formula, case, functional, remark, result
MoOBr4(ads) → MoOBr3(ads) + Br(ads) on the Mo(111) surface, -, harmonic transition-state theory on rev-vdW-DF2, "this method missed its lab check on barriers; no saddle, as the path falls straight to the products; a reactant or product has no intact minimum; further bonds break past the saddle", "log₁₀(k_−1/s⁻¹), reverse step, per site with θ = 1 for each reacting adsorbate, T = 300 °C 10.1"
the reaction MoH(Cp)* → MoH* + (Cp)* on Si-terminated tetragonal MoSi2(112), -, harmonic transition-state theory on rev-vdW-DF2, "this method missed its lab check on barriers; the surface itself rearranges; no saddle, and the path may rise further", "log₁₀(k_−1/s⁻¹), reverse step, per site with θ = 1 for each reacting adsorbate, T = 300 °C 12.8"
reaction Ru(PhEt)(chd)* → Ru(cyclo[C(CHCH3)CHCHCHCHCH])(chd)* + H* on Ru(0001), "PhEt: ethylbenzene, chd: 1,3-cyclohexadiene", harmonic transition-state theory on RPBE//rev-vdW-DF2, -, "log₁₀(k_−1/s⁻¹), reverse step, per site with θ = 1 for each reacting adsorbate, T = 300 °C -2.4; log10 of the reaction probability per gas-surface collision at 300 °C -11.1"